{"formula": "amorphous InGaZnO4 quenched at 3 K/ps", "case": "In atom (bonded to 5 O; 2.78 Å from the defect) at an O vacancy (charge +2; the missing O was bonded to 2 In, 1 Ga and 1 Zn; nearest metals Zn at 2.0 Å, In at 2.4 Å, Ga at 2.6 Å, In at 2.8 Å and Zn at 3.2 Å)", "xc": "HSE06 on r2SCAN geometries", "remark": "such values missed their lab check, which had only other elements; a learned potential made the glass; the sign means little, as η is near 1", "¹¹⁵In C_Q [MHz]": -268}